With r²SCAN, we obtain for an O atom (bonded to 3 Ga; 2.84 Å from the defect) at an O vacancy (charge +2; the missing O was bonded to 2 Ga and 1 Zn; nearest metals Zn at 1.9 Å, Ga at 2.5 Å, Ga at 2.8 Å, Ga at 2.8 Å and Ga at 3.2 Å) in amorphous gallium-zinc oxide (2:1 Ga:Zn) (remark: not checked against measurements; a learned potential made the glass; without the cell's charged background, about 0.2 eV higher per unit of positive charge; with the core hole its sign may differ) an O 1s binding energy shift in the initial-state approximation, relative to the O mean in the pristine film of 0.65 eV and a defect-induced initial-state shift in the O 1s binding energy of the same atom of 0.11 eV. With HSE06, we obtain for a chlorine dopant on a nitrogen site (Cl_N) in wurtzite AlN (P63mc) (total magnetization (μB): 0 for q = +2, 1 for q = +1) (remark: from an extrapolated curve; such barriers missed their lab check, and real ones can be far lower) a classical barrier for electron capture at charge state +2 (configuration-coordinate diagram) of 0.01 eV, a non-radiative electron-capture barrier by Marcus theory, starting from charge state +2 of 0.02 eV and a Marcus barrier for hole capture in charge state +1 of 2.42 eV. Calculations on the lanthanum–nitrogen complex (La_Hf–N_O) in monoclinic HfO2 (charge -1, spin 1/2, on the O site with 4 Hf at a mean 2.20 Å, about C1 symmetry, nucleus: O with 4 Hf at 2.11 to 2.32 Å, 2.58 Å from the atom with the most spin) with r2SCAN on HSE06 geometries (remark: this charge is never the stable one; in a test radical the isotropic part was over 25% off the all-electron value) yield an isotropic hyperfine interaction with the oxygen-17 nucleus of -16.7 MHz and a ¹⁷O anisotropic hfi parameter (A∥ − a)/2 of -6.29 MHz. With optB86b-vdW, we obtain for a bilayer of GaSe-type Ga2SeTe (Se-Ga-Ga-Te from the bottom) on SnSe2 sliding from AbC AccA to AbC BaaB stacking (stacking written from the bottom layer up, anion sites capitalized, lattice mismatch fully accommodated by strain) (remark: not checked against measurements; rough, as the gap is nearly or fully closed) an electrostatic potential step change (top − bottom, in vacuum) of 8.5 mV and an out-of-plane 2D switchable polarisation (magnitude of ΔPz/2) of 0.038 pC/m. Calculations on Sn diffusion along the Cu(111)/Si-terminated 3C-SiC(111) coincidence interface (13:9 surface unit cells, twist angle 13.9°, in-plane strain in SiC of -1.4% and -1.4%) with r²SCAN (remark: this method missed its lab check; an idealized interface) yield a relative energy of substitutional Sn, referenced to the most stable Sn state there of 0.00 eV and a substitutional tin–copper vacancy pair energy relative to the most stable tin state there of 0.66 eV. Calculations on the reaction H3PO4 + Si(OH)2(OSiH3)(CH2CH2CF3) → Si(OH)2(CH2CH2CF3)(OP(O)(OH)2) + SiH3(OH) in aqueous solution (1 M undissociated species in pure water, implicit solvent only) with PBE0-D3(BJ)/SMD//B3LYP-D4 (remark: checked against only a few measurements) yield a ΔG_rxn at 25 °C of 10.4 kJ mol⁻¹. Calculations on a Zn atom (bonded to 5 O at 1.95 to 2.12 Å) in amorphous gallium-zinc oxide (1:2 Ga:Zn) (pristine, quenched model 6) with LAK on r2SCAN geometries (remark: such values missed their lab check; a learned potential made the glass) yield a zinc-67 quadrupolar coupling C_Q of -22.5 MHz. With r2SCAN ΔSCF, we obtain for a Zn atom (with a share of the trapped electrons; neighbours O at 1.93, 2.07 and 2.08 Å; nearest metal Zn at 2.59 Å; 1.62 Å from the defect) at an O vacancy (charge 0; the missing O was bonded to 4 Zn; nearest metals Zn at 1.6 Å, Zn at 1.7 Å, Zn at 1.8 Å, Zn at 1.8 Å and Ga at 3.5 Å) in amorphous mixed oxide of indium, gallium and zinc in the atomic proportions 1:1:4 (remark: not checked against measurements; a learned potential made the glass) a Zn 2p XPS binding energy shift vs. the mean over Zn atoms in the defect-free film of 0.53 eV. With HSE06, we obtain for a sulfur dopant on an oxygen site (S_O) in rocksalt MgO (charge +1, spin 1/2, about D2h symmetry, nucleus: Mg with 5 O at 1.95 to 2.14 Å and 1 S at 2.31 Å, 2.31 Å from the atom with the most spin, mean of 2 alike) (remark: the isotropic part lacks core polarization) an isotropic HFCC of magnesium-25 of 1.73 MHz and a ²⁵Mg axial hyperfine parameter b (A∥ = a + 2b) of -0.08 MHz. With r2SCAN+rVV10, we obtain for AsH3 adsorbate on the (110) face of fluorinated rutile TiO2, 5.2 terminal F/nm² and 5.2 bridging F/nm² (molecularly adsorbed at 0.87 per nm²) (remark: the surface is metastable, as it has a lower form) a surface distortion energy of 0.00 eV, an energy cost of distorting the adsorbate from its free geometry to its adsorbed geometry of 0.00 eV, an adsorbate-slab interaction energy, excluding deformation energies of -0.20 eV, an E_ads,nl (nonlocal dispersion part of the adsorption energy) of -0.13 eV, a ΔZPE of adsorption of 0.03 eV and a maximum adsorbate vibrational wavenumber (harmonic approximation) of 2217 cm⁻¹. With r²SCAN, we obtain for a Ga atom (neighbours O at 1.88, 1.95 and 1.98 Å; nearest metal Ga at 3.16 Å; 1.7 Å from the defect) with the most spin in its sphere at an O vacancy holding one H (charge 0; as H on metal; the missing O was bonded to 3 Ga; nearest metals Ga at 1.7 Å, Ga at 2.5 Å, Ga at 2.7 Å, Ga at 3.2 Å and Ga at 3.7 Å) in amorphous Ga2O3 (a-Ga2O3) (remark: a learned potential made the glass; this form is never the stable one in HSE06) a local s spin magnetization inside the PAW sphere of 0.244 electrons, a p-orbital spin population in the atom's PAW sphere of 0.126 electrons and a d-orbital spin population in the atom's PAW sphere of 0.000 electrons. Calculations on a rhenium dopant on a gallium site (Re_Ga) in 3C-GaP (total magnetization (μB): 0 for q = 0, 1 for q = -1) with HISS yield a mass-weighted displacement ΔQ between charge states 0 and -1 of 2.07 amu^½ Å and a maximum ionic displacement between the 0 and -1 charge states of 0.12 Å. Calculations on interstitial H in amorphous In-Mg-Zn-O with an In:Mg:Zn atomic ratio of 3:1:2 (mean of the values at the individual sites) with HISS (remark: a learned potential made the glass; not checked against measurements; some of its traps are shallow in r2SCAN, and may ionise in a larger cell) yield a (1−/1+) CTL below the CBM of -0.44 eV and a (+1/-1) charge transition level below the conduction band minimum, after any downhill hop in each charge state of -0.47 eV. Calculations on one H2O molecule in non-crystalline SnO2 (at one cell's bottleneck, in a ring of 5 Sn and 5 O atoms, centred 0.96 Å from the nearest atom of the undisturbed glass, closest contact H to O 1.33 Å) with rev-vdW-DF2 on r2SCAN+rVV10 geometries (remark: not checked against measurements; a learned potential made the glass; bonds of the glass change; for the intact gas, which may also react with the glass; the barrier is only a lower bound for its path) yield an overall permeation barrier along the optimal minimum-energy path (MEP) through the glass, referenced to the isolated gas species of 2.52 eV and a percolation barrier for diffusion through the glass, measured from the deepest site of 2.98 eV. With r2SCAN+rVV10//rev-vdW-DF2, we obtain for the reaction Ir(acac)(CO)2* → Ir(CH3C(O)CC(CH3)O)(CO)2* + H* on Ir(211) precovered with 5.5 H per nm² (1.82 nm² cell, acac: acetylacetonate) (remark: the same calculation in rev-vdW-DF2 missed its lab check on clean surfaces' barriers; the barrier may be far too high, as the path may not begin at the reactant's lowest pose) an apparent activation barrier, referenced to the gas-phase reactant of -2.80 eV and a ΔETS relative to the clean surface (gas-phase reference for both) of 1.20 eV. Calculations on the aqueous cleavage of the Sn-O bond of Sn(OH)3-OIn(OH)2(H2O) (a cluster model of an oxide of In, Ga, Zn or Sn, such as IGZO or ITO) by F⁻ (3 further explicit waters, etchant at 1 mol/L, a path on which the metal first binds the new group) with ωB97M-V/C-PCM//B3LYP-D4 (remark: this method missed its lab check; the metal has fewer neighbors than in many solids, so may react far more easily than its film; the metal may hold too few waters; ωB97M-V's barriers on metals are below measured ones; forms with a further bridge, which can be much lower, were left out) yield a Gibbs free energy of activation ΔG‡ at 25 °C for the greatest climb from the reactants or any previously reached minimum of 53.6 kJ mol⁻¹ and a log₁₀(k_TST/s⁻¹) per bond (25 °C, [etchant] = 1 M) of 3.4. With LC-ωPBE-D3(BJ)/SMD//B3LYP-D4, we obtain for water attack facilitated by H3PO4(aq) on the SiN_x model cluster Si(NHSiH3)3-NH2 with rupture of the Si–N bond (associative alternative to the lowest reaction path identified, at 1 M etchant with 3 more explicit waters) (remark: this method missed its lab check; ωB97M-V's Si-N barriers are far below those from measured etch rates) a Gibbs free energy of activation ΔG‡ at 25 °C for the greatest climb from the reactants or any previously reached minimum of 36.2 kJ mol⁻¹. Calculations on a C atom (in C5H10O2; bonded to 4 C) of reacted tBuCOOH (turned into C6H13O2 (with CH3 from the slab, on Si)) on amorphous SiO2 terminated with 2.1 OSiMe3 and 2.1 OH per nm² (adsorption density 0.69 nm⁻²) with PBEsol ΔSCF on r2SCAN+rVV10 geometries (remark: not checked against measurements; one small patch, and a learned potential made the glass; the surface is metastable, as it has a lower form; other products may be lower) yield a core-level C 1s binding-energy shift (relative to C bonded to 4 C in gaseous tBuCOOH) of -1.65 eV. With rev-vdW-DF2, we obtain for the reaction HCO* → CO* + H* on Rh(100) a C-H separation at the saddle point for the dissociating bond of 1.43 Å, a magnitude of the imaginary frequency at the transition state in the rigid-slab approximation of 640 cm⁻¹, a net adsorbate charge at the transition state from Bader analysis of -0.46 e and a zero-point energy correction to the forward activation energy of -0.14 eV. Calculations on Mg on B's site in BN (F-43m) (in its lowest form at each charge) with HSEsol (remark: not checked against measurements) yield a relaxation volume in charge state 0 of 9.7 Å3, a biaxial strain coefficient of the formation energy, (001) plane, tensile strain positive, charge state q = 0 of -387 meV/%, a strain sensitivity of the defect formation energy under [110] uniaxial tensile stress, signed minimum over orientations (q = 0) of -214 meV/% and a dE_f/dε for uniaxial stress ∥ [110] (ε > 0 in tension, q = 0, max. over orientations) of -179 meV/%. With PBEsol ΔSCF on HSE06 geometries, we obtain for a Zr atom (bonded to 5 O at 2.00 to 2.37 Å and 1 H at 2.28 Å; bonded to the added H; 4.8 Å into the amorphous Hf0.5Zr0.5O2 from the SiO2/Hf0.5Zr0.5O2 interface nearest the channel's upper face) at interstitial H (charge -1; 4.4 Å into the amorphous Hf0.5Zr0.5O2 from the SiO2/Hf0.5Zr0.5O2 interface nearest the channel's lower face) in a stack of Hf0.5Zr0.5O2 on Si(001) with an interfacial SiO2 layer (remark: atoms' shifts narrowly missed their lab check; one small model of the interface; includes a wider rearrangement of the stack; without the defect, a final state kept from drawing electrons into an empty level; a final state kept from drawing electrons into an empty level) a change in the same atom's Zr 3d binding energy on introducing the defect of -0.31 eV, an initial-state contribution to the Zr 3d core-level shift relative to the same atom without the defect of -0.22 eV and a Zr 3d ΔBE, final-state part (with defect minus without, same atom) of -0.09 eV. With LAK on r2SCAN geometries, we obtain for an In atom (bonded to 6 O; 3.87 Å from the defect) at an O vacancy holding one H (charge +1; as H on metal; the missing O was bonded to 1 In and 2 Ga; nearest metals In at 1.6 Å, Ga at 1.9 Å, Ga at 3.2 Å, In at 3.2 Å and Ga at 3.3 Å) in amorphous indium-gallium oxide (2:1 In:Ga) (remark: such values missed their lab check, which had only other elements; a learned potential made the glass; includes a lasting rearrangement of the glass) a quadrupole coupling constant C_Q of ¹¹⁵In of 356 MHz. With HISS, we obtain for interstitial H near the interface of HfO2 on Ge(001) (0.4 Å into the Ge from interface 2, the lower (001) face of Ge against HfO2, bonded to 1 O at charge +1, bonded to 1 O at charge -1, Fermi level at the VBM of Ge, against H2 molecules) (remark: one site in one model; its rebonding leaves an atom further out short of a bond; not checked against measurements) a formation energy of the defect with charge q = 0 of 1.73 eV. Calculations on an O atom (bonded to 1 Ga and 3 Zn at 1.92 to 2.09 Å) in amorphous In-Ga-Zn oxide (In:Ga:Zn = 1:3:6) (defect-free, quenched sample 7) with r2SCAN with semicore states (remark: such values missed their lab check; a learned potential made the glass) yield an electric quadrupole coupling constant C_Q of the O-17 nucleus of 2.37 MHz.